Within GGA-PBEsol, SrSb4 in P21/c is found to have a mean distance from the Sr site to its 6 nearest neighbours of 3.355 Å.

Within r²SCAN, Sr4PbSeI2 in P2/m is found to have a mean distance from the Sr site to its 6 nearest neighbours of 3.398 Å.